beta-MoB (space group Cmcm), -1.6% [010] uniaxial strain by DFT-PBEsol (remark: doubtful: the k-mesh, or the interpolation on it, may be too coarse) => density of states within about 0.2 eV of the Fermi level 0.443 states/eV per atom, mean Fermi velocity 5.766 10⁵ m/s
ZrVCN (space group R3m), -1% [0001] uniaxial strain by TPSS => density of states within about 0.2 eV of the Fermi level 0.461 states/eV per atom, mean Fermi velocity 3.968 10⁵ m/s, energy relative to the unstrained cell 1.345 meV/atom, uniaxial stress, positive in tension -3.977 GPa